At the PET-OMat-S (machine-learned potential) level, Ca5In [C2/m] shows an E$_f$ of -0.1 eV/atom.